(101) surface of α-cristobalite SiO₂ with 4.9 Q³ silanols per nm², reaction O-SnCl3* + H2O → O-SnCl2(OH)* + HCl (co-reactant's ligand exchange; following O-H* + SnCl4 → O-SnCl3* + HCl; the grafted Sn is bonded to one O of the surface), simulation cell of area 1.63 nm²
functional: rev-vdW-DF2//r²SCAN+rVV10
remark: r2SCAN+rVV10 missed its lab check on barriers
reaction barrier with respect to the adsorbed initial state: 0.91 eV
E(TS) − E(separated reactants): -0.06 eV
back-reaction barrier from the surface-bound products: 0.08 eV
effective barrier with desorption included (largest climb from any state to a later one along the reaction path): 1.30 eV